Simulation summary

Q: What does DFT (r2SCAN) give for the Al adatom on Al-terminated D022 Al3Hf(101) (ideal cut, lowest-energy termination) (remark: not checked against measurements)?
A: The Vineyard prefactor for hopping across [010] is 130 THz and the modulus of the imaginary normal-mode frequency at the saddle-point configuration, across [010] is 2.5 THz.